Relaxed structures from a DFT study of interstitial H near the interface of Al2O3 on Ge(001)

They can include metastable forms and reference structures, such as a clean host or a free molecule. Learned potentials proposed many of the starting structures, and made any amorphous part.

A periodic cell (Al52Ge96H5O90, charge -1), relaxed in r2SCAN:
243
Lattice="11.3521 0 0 0 11.3521 0 0.9681 0.4424 29.8057" pbc="T T T"
O 8.524 8.744 0.07
Ge 5.021 10.595 0.415
Ge 2.059 1.966 0.515
Ge 4.396 4.241 0.486
Ge 7.479 1.433 0.688
Ge 10.58 4.901 0.721
Ge 1.073 6.552 0.813
Ge 7.459 7.443 0.83
Ge 9.875 9.712 0.878
Ge 3.362 0.341 1.896
Ge 5.975 2.944 1.92
Ge 0.28 3.044 1.883
Ge 5.824 8.805 1.949
Ge 3.066 5.743 1.964
Ge 8.847 5.863 2.114
Ge 0.24 8.483 2.083
Ge 8.767 0.066 2.189
Ge 1.761 10.14 3.226
Ge 4.462 7.279 3.32
Ge 10.293 1.563 3.37
Ge 7.337 4.419 3.383
Ge 4.64 1.615 3.516
Ge 1.729 4.301 3.451
Ge 7.322 9.988 3.526
Ge 10.188 7.242 3.634
Ge 0.369 0.156 4.783
Ge 8.833 2.987 4.775
Ge 5.935 5.899 4.773
Ge 3.091 8.702 4.772
Ge 6 0.133 4.907
Ge 3.149 2.974 4.901
Ge 0.316 5.754 4.873
Ge 8.767 8.661 4.975
Ge 7.501 1.529 6.241
Ge 4.515 4.516 6.219
Ge 1.692 7.264 6.242
Ge 1.744 1.535 6.299
Ge 10.213 4.385 6.271
Ge 7.359 7.204 6.32
Ge 4.525 10.073 6.257
Ge 10.265 10.108 6.255
H 4.755 1.771 6.399
Ge 5.689 2.709 7.385
Ge 8.881 0.155 7.705
Ge 0.276 2.959 7.675
Ge 8.748 5.73 7.716
Ge 3.122 5.879 7.677
Ge 0.251 8.629 7.672
Ge 5.936 8.659 7.684
Ge 3.125 11.447 7.726
Ge 7.257 4.223 8.974
Ge 1.708 4.401 9.085
Ge 10.174 7.194 9.099
Ge 4.545 7.25 9.12
Ge 1.679 10.036 9.083
Ge 7.385 10.086 9.09
Ge 4.521 1.511 9.184
Ge 10.244 1.58 9.15
Ge 6.018 5.789 10.416
Ge 3.079 2.948 10.545
Ge 8.769 2.998 10.498
Ge 11.636 5.807 10.533
Ge 3.091 8.644 10.503
Ge 8.773 8.64 10.525
Ge 11.671 11.487 10.505
Ge 6.015 0.157 10.576
Ge 4.568 4.417 11.815
Ge 10.235 4.334 11.939
Ge 7.329 7.197 11.937
Ge 4.506 10.071 11.885
Ge 10.219 10.11 11.882
Ge 1.671 1.521 12.02
Ge 7.457 1.574 12.014
Ge 1.69 7.266 11.968
Ge 5.934 3.047 13.297
Ge 3.17 5.779 13.254
Ge 8.819 5.778 13.311
Ge 5.862 8.654 13.305
Ge 11.617 8.764 13.348
Ge 3.14 11.437 13.397
Ge 8.946 11.508 13.42
Ge 11.536 2.864 13.464
Ge 1.795 4.312 14.637
Ge 7.342 10.088 14.602
Ge 4.653 1.501 14.72
Ge 10.183 7.303 14.677
Ge 7.451 4.322 14.772
Ge 4.467 7.202 14.761
Ge 1.638 10.153 14.915
Ge 10.123 1.614 15.155
Ge 11.756 5.882 15.826
Ge 6.447 0.501 15.977
Ge 6.256 6.052 15.986
Ge 8.553 8.577 16.023
Ge 3.108 2.796 16.098
Ge 2.775 8.362 16.154
Ge 7.946 2.468 16.364
Ge 0.569 0.433 16.567
O 7.457 7.24 16.68
O 1.484 7.063 16.829
H 11.035 5.193 17
O 1.774 1.905 17.092
O 6.377 3.138 17.384
O 9.103 9.492 17.381
H 5.933 11.516 17.365
O 3.574 9.125 17.478
O 3.581 3.548 17.649
O 5.773 5.846 17.722
O 8.707 2.322 18.061
O 11.715 10.994 18.092
O 6.478 9.156 18.201
Al 5.25 4.22 18.393
Al 6.602 7.345 18.533
Al 1.847 3.138 18.566
Al 0.989 6.754 18.584
Al 4.784 9.175 18.688
O 1.685 5.084 18.814
Al 7.051 2.412 18.976
O 11.415 3.052 18.982
Al 8.347 9.368 18.985
O 5.773 1.286 19.237
O 1.27 8.315 19.208
O 10.749 6.202 19.332
O 8.137 7.572 19.391
Al 11.699 9.773 19.385
Al 9.868 2.214 19.532
O 5.06 7.675 19.575
O 6.617 3.954 19.737
O 4.368 4.767 19.83
O 10.062 9.16 19.837
O 4.458 10.392 19.929
Al 11.203 4.573 20.031
O 7.707 10.652 20.048
O 2.493 3.003 20.225
Al 6.024 11.292 20.22
O 8.109 1.881 20.348
Al 2.71 4.919 20.332
Al 9.784 7.431 20.324
O 10.265 0.691 20.556
O 9.77 3.734 20.681
O 1.36 10.693 20.7
Al 5.626 4.42 21.136
O 2.96 6.566 21.087
Al 3.098 10.472 21.09
O 1.06 4.96 21.287
Al 4.529 7.491 21.264
Al 8.547 11.661 21.35
Al 8.406 3.116 21.604
Al 11.62 0.438 21.655
O 5.654 6.12 21.701
O 11.17 7.377 21.72
O 8.778 6.966 21.815
Al 2.727 2.386 21.873
Al 1.398 6.61 21.925
O 3.451 0.648 22.02
O 3.514 8.985 22.005
O 6.268 11.518 21.997
O 4.574 3.29 22.066
O 6.25 8.508 22.11
O 0.969 1.892 22.326
O 7.266 4.209 22.344
Al 7.075 6.972 22.282
O 8.815 1.668 22.577
O 8.505 10.333 22.679
Al 4.91 0.596 23.066
Al 10.039 7.098 23.054
Al 6.764 9.864 23.113
O 11.272 10.888 23.159
O 2.58 3.247 23.499
O 1.721 6.702 23.588
Al 4.302 3.454 23.815
Al 3.852 9.061 23.762
O 5.112 10.371 23.868
O 7.4 6.435 23.953
Al 9.761 10.245 23.978
Al 0.902 2.688 24.055
Al 7.116 4.58 24.103
O 10.385 5.778 24.227
O 10.004 8.449 24.177
O 4.833 1.823 24.318
Al 8.866 1.829 24.29
O 10.296 2.888 24.432
O 4.44 7.59 24.38
O 5.309 4.768 24.526
O 7.375 2.756 24.579
O 2.586 10.013 24.638
Al 1.047 10.912 24.566
Al 12.133 5.919 24.724
O 7.143 9.113 24.838
O 9.026 11.562 25.002
O 1.321 1.231 25.061
O 0.877 4.234 25.183
Al 9.938 4.396 25.393
Al 4.904 6.337 25.438
Al 7.65 7.461 25.375
O 11.215 10.063 25.586
O 8.16 4.71 25.676
Al 10.722 8.252 25.943
Al 5.178 1.463 26.062
O 12.02 6.974 26.14
O 6.582 11.724 26.186
Al 7.307 3.237 26.337
Al 6.427 9.966 26.278
O 9.052 7.633 26.413
Al 3.245 10.14 26.366
O 3.725 0.572 26.459
O 6.346 6.874 26.467
O 2.767 3.093 26.662
O 3.769 5.874 26.714
Al 8.397 11.671 26.745
Al 2.13 1.436 26.779
O 5.66 2.974 26.822
O 8.514 2.142 26.921
O 4.879 9.59 26.945
Al 0.914 3.834 26.962
O 10.453 4.051 27.048
O 2.756 8.501 26.959
O 1.696 10.964 27.228
Al 2.144 6.829 27.273
O 7.922 9.951 27.329
Al 11.269 10.565 27.447
O 11.938 2.164 27.497
Al 3.466 4.347 27.619
O 9.988 11.737 27.585
O 10.722 8.897 27.658
Al 10.143 2.272 27.776
O 1.775 5.085 27.866
Al 8.991 8.657 27.96
Al 6.405 6.815 28.277
Al 3.886 8.605 28.432
O 6.237 5.18 28.868
O 8.012 7.439 28.895
H 5.536 10.565 28.865
O 2.62 1.355 28.976
O 2.556 7.321 28.972
Al 2.139 11.034 29.002
O 5.261 7.79 29.057
H 10.956 5.103 29.151
O 11.775 10.787 29.306
O 9.614 2.604 29.436
O 3.959 3.774 29.357
O 3.306 9.914 29.447
O 7.324 0.763 29.647

A periodic cell (Al52Ge96H5O90, charge -1), relaxed in r2SCAN:
243
Lattice="11.3521 0 0 0 11.3521 0 0.9681 0.4424 29.8057" pbc="T T T"
O 8.505 8.748 0.06
Ge 5.015 10.568 0.427
Ge 2.053 1.952 0.509
Ge 4.389 4.238 0.47
Ge 7.466 1.421 0.681
Ge 10.593 4.887 0.742
Ge 1.077 6.546 0.821
Ge 7.451 7.443 0.828
Ge 9.871 9.699 0.869
Ge 3.327 0.307 1.879
Ge 5.974 2.947 1.9
Ge 0.299 3.037 1.914
Ge 3.086 5.749 1.96
Ge 5.809 8.778 1.973
Ge 8.849 5.867 2.105
Ge 0.244 8.484 2.077
Ge 8.772 0.065 2.174
Ge 1.791 10.086 3.246
Ge 10.281 1.558 3.376
Ge 7.34 4.414 3.359
Ge 4.415 7.291 3.374
Ge 4.616 1.609 3.462
Ge 1.76 4.314 3.464
Ge 7.333 9.986 3.51
Ge 10.194 7.239 3.629
Ge 0.356 0.12 4.746
Ge 6.03 0.189 4.828
Ge 8.829 3.008 4.774
Ge 5.914 5.853 4.752
Ge 3.157 2.945 4.906
Ge 0.347 5.78 4.886
Ge 3.26 8.861 4.889
Ge 8.762 8.649 4.977
Ge 7.446 1.598 6.234
Ge 1.761 7.31 6.186
Ge 1.691 1.527 6.268
Ge 4.557 4.433 6.255
Ge 10.239 4.389 6.252
Ge 7.346 7.161 6.288
Ge 10.254 10.108 6.253
Ge 4.872 10.407 6.617
Ge 3.106 5.842 7.644
Ge 0.279 8.624 7.647
H 5.803 11.314 7.631
Ge 3.05 0.163 7.748
Ge 8.827 0.157 7.678
Ge 0.267 2.961 7.669
Ge 5.971 2.982 7.654
Ge 8.809 5.773 7.676
Ge 5.992 8.57 7.735
Ge 4.541 1.566 9.112
Ge 10.229 1.556 9.117
Ge 1.702 4.399 9.083
Ge 7.397 4.367 9.092
Ge 4.521 7.206 9.105
Ge 10.206 7.222 9.108
Ge 1.663 10.042 9.091
Ge 7.4 10.057 9.103
Ge 6 0.158 10.527
Ge 3.096 2.965 10.523
Ge 8.796 2.957 10.531
Ge 5.985 5.811 10.473
Ge 11.645 5.811 10.528
Ge 3.097 8.643 10.489
Ge 8.808 8.654 10.543
Ge 11.658 11.49 10.509
Ge 4.556 4.404 11.843
Ge 10.245 4.345 11.941
Ge 7.354 7.214 11.946
Ge 4.507 10.081 11.867
Ge 10.235 10.112 11.908
Ge 1.683 1.532 11.996
Ge 7.425 1.554 12.011
Ge 1.696 7.273 11.964
Ge 5.93 3.039 13.31
Ge 3.171 5.79 13.262
Ge 8.821 5.776 13.319
Ge 5.867 8.667 13.294
Ge 11.632 8.766 13.36
Ge 3.135 11.437 13.385
Ge 8.94 11.51 13.419
Ge 11.544 2.864 13.454
Ge 1.797 4.314 14.635
Ge 7.345 10.087 14.605
Ge 4.648 1.49 14.725
Ge 10.19 7.303 14.68
Ge 7.45 4.319 14.775
Ge 4.473 7.216 14.757
Ge 1.647 10.157 14.919
Ge 10.12 1.62 15.148
Ge 11.76 5.881 15.828
Ge 6.446 0.493 15.983
Ge 6.256 6.056 15.982
Ge 8.556 8.574 16.024
Ge 3.104 2.792 16.096
Ge 2.779 8.367 16.156
Ge 7.938 2.468 16.368
Ge 0.565 0.434 16.564
O 7.463 7.235 16.678
O 1.49 7.062 16.827
H 11.041 5.194 17.004
O 1.767 1.907 17.09
O 6.374 3.135 17.38
O 9.101 9.494 17.38
H 5.937 11.512 17.373
O 3.573 9.128 17.482
O 3.579 3.548 17.644
O 5.769 5.846 17.715
O 8.703 2.321 18.061
O 11.709 10.995 18.087
O 6.476 9.152 18.195
Al 5.246 4.22 18.39
Al 6.6 7.342 18.533
Al 1.841 3.139 18.565
Al 0.988 6.753 18.583
Al 4.784 9.174 18.69
O 1.683 5.084 18.811
Al 7.047 2.412 18.978
O 11.41 3.052 18.98
Al 8.343 9.367 18.983
O 5.768 1.286 19.235
O 1.264 8.316 19.201
O 10.747 6.201 19.329
O 8.136 7.571 19.388
Al 11.694 9.774 19.382
Al 9.864 2.213 19.532
O 5.059 7.673 19.574
O 6.612 3.957 19.73
O 4.363 4.766 19.826
O 10.058 9.16 19.835
O 4.456 10.392 19.929
Al 11.198 4.572 20.03
O 7.702 10.652 20.044
O 2.489 3.002 20.222
Al 6.02 11.294 20.22
O 8.104 1.882 20.349
Al 2.707 4.918 20.331
Al 9.782 7.43 20.323
O 10.26 0.689 20.553
O 9.767 3.732 20.682
O 1.355 10.693 20.696
Al 5.622 4.418 21.133
O 2.956 6.566 21.085
Al 3.093 10.471 21.087
O 1.057 4.96 21.283
Al 4.526 7.491 21.265
Al 8.541 11.658 21.351
Al 8.405 3.113 21.608
Al 11.615 0.435 21.653
O 5.65 6.117 21.698
O 11.165 7.375 21.718
O 8.773 6.964 21.811
Al 2.721 2.384 21.871
Al 1.394 6.609 21.924
O 3.447 0.647 22.016
O 3.507 8.984 22.001
O 6.266 11.52 21.995
O 4.569 3.289 22.062
O 6.244 8.506 22.105
O 0.963 1.89 22.322
O 7.261 4.206 22.339
Al 7.071 6.97 22.278
O 8.813 1.663 22.577
O 8.5 10.328 22.675
Al 4.905 0.595 23.063
Al 10.033 7.094 23.051
Al 6.759 9.86 23.112
O 11.266 10.884 23.156
O 2.574 3.245 23.494
O 1.714 6.699 23.587
Al 4.295 3.452 23.813
Al 3.845 9.06 23.759
O 7.395 6.433 23.948
O 5.105 10.368 23.862
Al 9.756 10.241 23.977
Al 0.896 2.685 24.053
Al 7.108 4.578 24.099
O 10.378 5.774 24.223
O 9.995 8.444 24.175
O 4.824 1.82 24.316
Al 8.858 1.826 24.291
O 10.288 2.886 24.429
O 4.433 7.586 24.372
O 5.302 4.766 24.521
O 7.366 2.755 24.573
O 2.579 10.009 24.636
Al 1.04 10.909 24.565
Al 12.126 5.915 24.723
O 7.135 9.11 24.833
O 9.016 11.557 24.997
O 1.315 1.228 25.057
O 0.87 4.23 25.179
Al 9.929 4.393 25.391
Al 4.895 6.335 25.434
Al 7.643 7.458 25.371
O 11.203 10.059 25.581
O 8.15 4.707 25.672
Al 10.712 8.247 25.942
Al 5.168 1.458 26.06
O 12.01 6.969 26.139
O 6.572 11.719 26.181
Al 7.297 3.235 26.332
Al 6.417 9.961 26.274
O 9.043 7.628 26.411
Al 3.235 10.134 26.366
O 3.716 0.567 26.458
O 6.336 6.874 26.46
O 2.758 3.088 26.657
O 3.759 5.87 26.709
Al 8.387 11.665 26.74
Al 2.122 1.432 26.78
O 5.65 2.969 26.817
O 8.506 2.137 26.909
O 4.87 9.581 26.938
Al 0.904 3.83 26.958
O 10.444 4.05 27.045
O 2.745 8.495 26.959
O 1.685 10.958 27.221
Al 2.133 6.824 27.274
O 7.912 9.946 27.323
Al 11.258 10.561 27.443
O 11.925 2.159 27.488
Al 3.457 4.342 27.614
O 9.976 11.732 27.579
O 10.712 8.893 27.654
Al 10.132 2.267 27.77
O 1.767 5.08 27.861
Al 8.981 8.654 27.959
Al 6.395 6.811 28.271
Al 3.874 8.597 28.43
O 6.223 5.172 28.845
O 8 7.436 28.894
H 5.548 10.524 28.876
O 2.599 1.354 28.964
O 2.548 7.312 28.973
Al 2.127 11.029 28.997
O 5.25 7.783 29.054
H 10.979 5.057 29.175
O 11.764 10.782 29.297
O 9.597 2.596 29.427
O 3.948 3.763 29.35
O 3.297 9.912 29.439
O 7.312 0.743 29.654

A periodic cell (Al52Ge96H5O90, charge -1), relaxed in r2SCAN:
243
Lattice="11.3521 0 0 0 11.3521 0 0.9681 0.4424 29.8057" pbc="T T T"
O 8.515 8.749 0.06
Ge 5.022 10.581 0.417
Ge 2.048 1.961 0.498
Ge 4.399 4.23 0.472
Ge 7.477 1.429 0.689
Ge 10.591 4.879 0.747
Ge 1.072 6.54 0.813
Ge 7.46 7.44 0.824
Ge 9.871 9.709 0.869
Ge 3.344 0.325 1.872
Ge 0.287 3.018 1.915
Ge 5.989 2.964 1.911
Ge 3.074 5.732 1.953
Ge 5.83 8.8 1.963
Ge 8.835 5.847 2.109
Ge 0.228 8.469 2.072
Ge 8.797 0.081 2.182
Ge 1.751 10.123 3.207
Ge 4.461 7.258 3.321
Ge 10.252 1.6 3.421
Ge 7.372 4.383 3.404
Ge 4.629 1.617 3.466
Ge 1.749 4.3 3.461
Ge 7.351 10.002 3.508
Ge 10.18 7.226 3.626
Ge 0.367 0.158 4.746
Ge 5.928 0.087 4.832
Ge 5.948 5.866 4.751
Ge 3.05 8.657 4.753
Ge 8.633 2.803 4.903
Ge 3.166 2.954 4.905
Ge 0.281 5.714 4.881
Ge 8.772 8.658 4.975
Ge 10.149 4.302 6.203
Ge 4.55 4.476 6.238
Ge 1.667 7.222 6.233
Ge 4.483 10.028 6.203
Ge 10.29 10.109 6.234
Ge 1.729 1.527 6.284
Ge 7.341 7.205 6.303
Ge 7.066 1.23 6.636
H 6.155 0.32 7.65
Ge 0.271 2.978 7.65
Ge 5.915 3.083 7.715
Ge 8.822 5.782 7.654
Ge 3.119 5.852 7.662
Ge 0.282 8.647 7.665
Ge 5.934 8.671 7.666
Ge 3.149 11.463 7.68
Ge 8.919 11.461 7.735
Ge 4.542 1.57 9.111
Ge 10.27 1.576 9.13
Ge 1.699 4.4 9.081
Ge 7.413 4.412 9.104
Ge 10.202 7.223 9.104
Ge 4.538 7.254 9.088
Ge 1.706 10.066 9.074
Ge 7.398 10.063 9.1
Ge 6.01 0.171 10.528
Ge 3.06 2.933 10.521
Ge 8.801 2.965 10.525
Ge 5.984 5.841 10.471
Ge 11.646 5.818 10.525
Ge 8.772 8.623 10.54
Ge 3.101 8.652 10.49
Ge 11.682 11.493 10.508
Ge 4.549 4.395 11.807
Ge 10.245 4.35 11.939
Ge 4.513 10.091 11.866
Ge 10.223 10.107 11.875
Ge 1.672 1.526 12.025
Ge 7.433 1.565 12.01
Ge 7.344 7.208 11.974
Ge 1.697 7.277 11.959
Ge 3.172 5.783 13.245
Ge 5.93 3.05 13.297
Ge 8.823 5.772 13.328
Ge 5.865 8.677 13.302
Ge 11.623 8.77 13.344
Ge 3.143 11.439 13.392
Ge 8.948 11.512 13.408
Ge 11.536 2.871 13.464
Ge 1.799 4.317 14.632
Ge 7.351 10.095 14.603
Ge 4.654 1.499 14.721
Ge 4.471 7.211 14.748
Ge 10.192 7.307 14.677
Ge 7.449 4.318 14.775
Ge 1.645 10.156 14.912
Ge 10.12 1.617 15.149
Ge 11.765 5.886 15.825
Ge 6.451 0.501 15.979
Ge 6.258 6.059 15.98
Ge 8.559 8.579 16.021
Ge 3.109 2.797 16.093
Ge 2.779 8.365 16.149
Ge 7.944 2.468 16.366
Ge 0.57 0.436 16.561
O 7.463 7.242 16.674
O 1.492 7.065 16.827
H 11.043 5.196 16.997
O 1.772 1.91 17.086
O 6.377 3.139 17.38
O 9.105 9.497 17.378
H 5.934 11.515 17.365
O 3.579 9.126 17.473
O 3.581 3.552 17.642
O 5.772 5.851 17.713
O 8.707 2.325 18.061
O 11.714 10.997 18.085
O 6.479 9.156 18.195
Al 5.25 4.224 18.388
Al 6.602 7.347 18.532
Al 1.846 3.142 18.563
Al 0.992 6.757 18.583
Al 4.786 9.177 18.685
O 1.686 5.087 18.809
Al 7.05 2.416 18.976
O 11.414 3.055 18.978
Al 8.348 9.37 18.982
O 5.772 1.29 19.234
O 1.27 8.32 19.201
O 10.751 6.204 19.327
O 8.139 7.574 19.386
Al 11.699 9.777 19.381
Al 9.868 2.216 19.531
O 5.061 7.677 19.572
O 6.617 3.961 19.729
O 4.367 4.77 19.824
O 10.062 9.162 19.833
O 4.458 10.395 19.924
Al 11.203 4.575 20.028
O 7.706 10.656 20.042
O 2.494 3.004 20.22
Al 6.023 11.295 20.217
O 8.107 1.886 20.348
Al 2.711 4.92 20.329
Al 9.785 7.432 20.321
O 10.264 0.693 20.552
O 9.771 3.736 20.68
O 1.359 10.696 20.694
Al 5.626 4.422 21.131
O 2.96 6.569 21.082
Al 3.097 10.474 21.085
O 1.061 4.962 21.282
Al 4.529 7.494 21.262
Al 8.545 11.662 21.349
Al 8.409 3.117 21.606
Al 11.619 0.439 21.651
O 5.654 6.121 21.696
O 11.169 7.377 21.715
O 8.777 6.967 21.809
Al 2.726 2.387 21.869
Al 1.398 6.612 21.922
O 3.452 0.65 22.014
O 3.512 8.987 21.998
O 6.27 11.522 21.993
O 4.573 3.293 22.06
O 6.249 8.51 22.104
O 0.968 1.894 22.321
O 7.265 4.21 22.338
Al 7.075 6.974 22.277
O 8.817 1.667 22.575
O 8.504 10.332 22.674
Al 10.038 7.097 23.05
Al 4.91 0.598 23.061
Al 6.764 9.863 23.11
O 11.271 10.888 23.154
O 2.579 3.248 23.493
O 1.72 6.702 23.585
Al 4.3 3.455 23.811
Al 3.85 9.063 23.756
O 7.4 6.436 23.947
O 5.11 10.371 23.86
Al 9.761 10.244 23.974
Al 0.901 2.688 24.052
Al 7.114 4.581 24.098
O 10.384 5.777 24.222
O 10.002 8.448 24.172
O 4.831 1.824 24.313
Al 8.865 1.829 24.289
O 10.294 2.889 24.427
O 4.439 7.59 24.369
O 5.307 4.77 24.52
O 7.373 2.759 24.572
O 2.584 10.011 24.634
Al 1.046 10.912 24.563
Al 12.132 5.919 24.721
O 7.14 9.114 24.832
O 9.023 11.561 24.996
O 1.32 1.231 25.057
O 0.876 4.234 25.178
Al 9.935 4.396 25.389
Al 4.901 6.339 25.432
Al 7.648 7.462 25.37
O 11.209 10.063 25.579
O 8.157 4.711 25.671
Al 10.719 8.251 25.939
Al 5.174 1.462 26.057
O 12.016 6.973 26.136
O 6.579 11.724 26.18
Al 7.304 3.238 26.331
Al 6.424 9.965 26.273
O 9.049 7.633 26.408
Al 3.242 10.137 26.363
O 3.723 0.569 26.453
O 6.341 6.877 26.46
O 2.765 3.092 26.653
O 3.766 5.874 26.706
Al 8.394 11.67 26.739
Al 2.129 1.435 26.78
O 5.657 2.974 26.815
O 8.513 2.141 26.908
O 4.877 9.586 26.939
Al 0.911 3.834 26.957
O 10.45 4.053 27.044
O 2.753 8.498 26.957
O 1.692 10.96 27.219
Al 2.14 6.827 27.271
O 7.919 9.951 27.322
Al 11.265 10.564 27.441
O 11.933 2.163 27.488
Al 3.466 4.346 27.609
O 9.984 11.736 27.578
O 10.718 8.897 27.652
Al 10.139 2.271 27.77
O 1.775 5.084 27.859
Al 8.987 8.658 27.956
Al 6.399 6.815 28.271
Al 3.879 8.602 28.43
O 6.232 5.179 28.853
O 8.004 7.443 28.889
H 5.551 10.538 28.868
O 2.613 1.353 28.952
O 2.55 7.318 28.971
Al 2.135 11.031 28.993
O 5.254 7.786 29.055
H 10.987 5.064 29.172
O 3.96 3.768 29.343
O 11.773 10.784 29.299
O 9.604 2.601 29.427
O 3.304 9.916 29.442
O 7.323 0.753 29.655
